First-principles data

[ωB97X-D3(BJ)] gaseous Si2H5(NiPr2)⁻, doublet, anion of: (diisopropylamino)disilane (remark: the ion is at best metastable): SiH3 group Hirshfeld spin population = 0.50